Computed values

Task: estimate the r2SCAN result for neutral V<sub>N</sub> (next to 3 Cr and 3 Hf) in HfZrCrN<sub>3</sub> in P3m1 (36-atom cell).
Answer: density of states N(E) averaged over approximately E<sub>F</sub> ± 0.4 eV 0.284 states/eV per atom, spin polarization near E<sub>F</sub> -7.49 %, total spin magnetic moment of the cell 0.759 μB and largest atomic spin magnetic moment 2.133 μB

Q: What does PBE give for the (0 1 0) surface plane of SiO<sub>2</sub> (silicon(IV) oxide) in Cc (13.2 Å film)?
A: The VBM depth below vacuum is 6.56 eV.
Experiment gives SiO2 (amorphous) an ionisation energy of 9.4 eV.